Simulation summary

Nb₄VN₅ in I4/mmm, under biaxial strain of +3% in the (100) plane; DFT-PBEsol; net magnetization 0.14 Bohr magnetons per atom
RuNiBr₆, 2D sheet; DFT-PBE; net magnetization 0.00 Bohr magnetons per atom
Mg₂CrBiO₆ in Cmcm; DFT (r2SCAN); net magnetization 0.10 Bohr magnetons per atom
Fe₃N₄ in Fd-3m; DFT-PBE; net magnetization 0.41 Bohr magnetons per atom
nickel(II) bromide in R-3m, at 3 gigapascals; rev-vdW-DF2; net magnetization 0.67 Bohr magnetons per atom
cerium hexaboride in Pm-3m; DFT-PBE; net magnetization 0.11 Bohr magnetons per atom
Ti₃CrCN₃ in Cm, uniaxial [001] strain of -1%; DFT-PBEsol; net magnetization 0.19 Bohr magnetons per atom
ReSeTe in P-6m2; r2SCAN+rVV10; net magnetization 0.25 Bohr magnetons per atom
WCrP2Br2 in P-6m2, on the lattice of WMoP2Br2; DFT (LDA); net magnetization 0.31 Bohr magnetons per atom
V₂Mn₉FeO₁₆ in C2/m; DFT (r2SCAN); net magnetization 0.39 Bohr magnetons per atom
Ni₃Ag in Cmmm; DFT (LDA); net magnetization 0.35 Bohr magnetons per atom
MnFe2Au in Pmm2; LDA (VWN) (remark: not the ground state); net magnetization 2.13 Bohr magnetons per atom
AgCrSeTe in R3m, at 2 GPa; DFT (LDA); net magnetization 0.75 Bohr magnetons per atom
Fe₃Co₅ in Pmm2, under uniaxial strain of +1.5% in the [001] direction, other dimensions fixed; DFT-PBE; net magnetization 2.11 Bohr magnetons per atom
Cu₂TlSe₂O₁₀ in C2/m, under biaxial strain of -1.5% in the (001) plane; hybrid DFT (HSE06); net magnetization 0.07 Bohr magnetons per atom
CoRu in Pm-3m; WC; net magnetization 0.83 Bohr magnetons per atom
LiAsCr₄O₈ in Imm2; hybrid DFT (HSE06); net magnetization 0.00 Bohr magnetons per atom
Sr₃Co₂O₅Br₂ in I4/mmm; DFT (r2SCAN); net magnetization 0.56 Bohr magnetons per atom
CrVO₃ in R32; PBE+U; net magnetization 0.00 Bohr magnetons per atom
Mn₅SiC₂ in I4/mcm; DFT-PBE; net magnetization 0.34 Bohr magnetons per atom
Li5VP2O9 in I4/mcm, +1% biaxial strain in the (100) plane, other dimensions held; DFT-PBE; net magnetization 0.12 Bohr magnetons per atom
face-centered cubic cobalt; DFT-PBE; net magnetization 1.61 Bohr magnetons per atom; vs measured: saturation moment per atom 1.739 μB (fcc)
L10 IrMn, under biaxial strain of +1.2% in the (110) plane; DFT-PBE; net magnetization 0.00 Bohr magnetons per atom
V₆Mn₇Ga₁₃ in R-3m; DFT-PBE; net magnetization 0.20 Bohr magnetons per atom